- zinc-blende gallium monophosphide, fluorine dopant on a phosphorus site: r2SCAN with HSE06 band edges (remark: a further charge may be stable) lower end of the stable charge-state range -2 e
- Si cluster model SiH2(SiH3)-H undergoing Si-H oxidation by peroxyacetic acid in water, extra explicit H2O: 3, etchant: 1 mol/L, mechanism: one-step oxidation: r2SCAN-D4/SMD//B3LYP-D4 (remark: this method missed its lab check; the change with temperature is unreliable; another saddle is lower in this method) log10 of the reaction rate per bond in 1/s from the Eyring equation at 80 °C with 1 M etchant -2.5
- gas-phase oxidative addition of HI to RuCl2(CO)2 to form RuHCl2I(CO)2: transition-state theory with Eckart tunneling on r2SCAN-D4//ωB97X-D3(BJ) (remark: the same calculation in ωB97M-V missed its lab check on rates; one step's saddle wasn't found in DFT; may be far slower at low pressure) log10 of the high-pressure-limit rate constant (cm³ molecule⁻¹ s⁻¹) at 100 °C -24.7, log10 of the high-pressure-limit rate constant (cm³ molecule⁻¹ s⁻¹) at 200 °C -22.2, log10 of the high-pressure-limit rate constant (cm³ molecule⁻¹ s⁻¹) at 300 °C -20.5, log10 of the high-pressure-limit rate constant (cm³ molecule⁻¹ s⁻¹) at 400 °C -19.3
- (11-20) face of alpha-AlF3, reaction Al* + 3 F* + 3 SiBr4(g) → Al vacancy + AlBr3(g) + 3 SiFBr3(g) at a top Al atom (originally bonded to 5 F), simulation cell with a 1.39 nm² cross-section parallel to the surface: r2SCAN+rVV10 (remark: this method missed its lab check on which materials etch) overall ΔE per removed atom 3.30 eV
- MoO2Cl2 on fluorinated rutile GeO2(110) (5.6 terminal F and 5.6 bridging F per nm²), coverage 0.93 per nm², reacted: MoO2FCl2 (with F from the surface, on Ge): ωB97M-V//r2SCAN+rVV10 (remark: not checked against measurements; depends on the slab's thickness; other products may be lower) energy of reactive adsorption from the gas phase, negative for exothermic adsorption -0.56 eV
- wurtzite AlN (P63mc), B on Al's site next to B on Al's site, charge +1, spin 1/2, about C1 symmetry, nucleus: N with 4 Al at 1.87 to 1.90 Å, 2.92 Å from the atom with the most spin: HSE06 a_iso(¹⁴N) 1.98 MHz, ¹⁴N dipolar HFCC A_dip (A∥ = A_iso + 2A_dip) 1.57 MHz, ¹⁴N NQCC 0.08 MHz, net spin within the atom's Voronoi cell 0.025 electrons, s-orbital spin population in the atom's PAW sphere 0.001 electrons, local p-channel spin population (PAW-sphere projection) 0.019 electrons
- O vacancy in the vicinity of the a-HfO2/a-La2O3 interface, z = 5.4 Å into a-HfO2 (z = 0 at interface 1), bonding neighbors: 3 Hf, E_F = 0 at the a-La2O3 VBM, O2 molecules as chemical potential reference: HISS (remark: one site in one model; not converged with the cell's size; a lower structure may be missing; not checked against measurements) formation energy of the defect with charge q = +2 -2.45 eV
- monoclinic hafnium(IV) oxide (No. 14), pair made of a nitrogen dopant on an oxygen site and a titanium dopant on a hafnium site, charge 0, spin 1/2, on the O site with 3 Hf at a mean 2.08 Å, about C1 symmetry, nucleus: O with 3 Hf at 2.02 to 2.16 Å, 2.81 Å from the atom with the most spin: PBEsol on HSE06 geometries (remark: this charge is never the stable one) ¹⁷O isotropic hyperfine coupling constant -7.84 MHz, axial component of the ¹⁷O hyperfine tensor, (A∥ − A_iso)/2 -6.20 MHz, nuclear quadrupole coupling constant of ¹⁷O 0.79 MHz, net spin within the atom's Voronoi cell 0.039 electrons
- alpha-aluminum(III) oxide, pair made of a carbon dopant on an aluminum site and a vacancy on the oxygen sublattice, total magnetization (μB): 1 for q = -2, 0 for q = -3, metastable minimum for q = -2: HSE06 (remark: it has rearranged away from the named sites; the same atoms are lower as another defect; one charge is never the lowest (negative U)) offset ΔQ of the potential energy curve minima for charge states -2 and -3 8.55 amu^½ Å, largest atom displacement on changing charge state, -2/-3 1.21 Å
- ZrSi2 (zirconium disilicide) (No. 63), cadmium diffusing by the vacancy mechanism, Si-site substitution with a V_Si partner, c < a < b setting: PBEsol on r2SCAN geometries (remark: not checked against measurements; activation energies built on it missed their lab check) in-plane migration barrier, (010) plane 1.12 eV, E_m (3D), upper bound 2.32 eV, highest saddle-point energy for solute jumps, relative to the most stable solute–vacancy pair 0.72 eV
- α-cristobalite SiO2(101) surface with 4.9 single silanol groups per nm², band of the rock of CH3 bonded to C (the lower in wavenumber of 2 such; one mode per cell) at the reacting site after the step O-H* + Hf(MeCp)2Me(OMe) → O-Hf(MeCp)Me(OMe)* + MeCpH, cell covering 1.6 square nanometres: rev-vdW-DF2 (remark: such values missed their lab check in r2SCAN+rVV10; the product may have lower forms) harmonic vibrational frequency 964 cm⁻¹
- MgZnO2 (Pmc21) with F on 1.56% of the O sites (6.6×10²⁰ cm⁻³), ordered alloy, periodic array of neutral dopants, site beside 2 Mg and 2 Zn, at the undoped r2SCAN lattice, site symmetry m, no spin-orbit coupling: LAK on r2SCAN geometries (remark: not checked against measurements; another form is close in energy, and other methods may prefer it) E_V(doped) − E_V(undoped) with the host cores aligned -0.010 eV, unfolded spectral weight of the valence band maximum 94 %, atom-projected weight of F at the valence band edge E_V 0.0 %, conduction-band shift ΔE_c relative to the undoped crystal, aligned at the host cores -0.070 eV, unfolded spectral weight of the conduction band minimum 99 %, projection of the CBM state onto F 0.7 %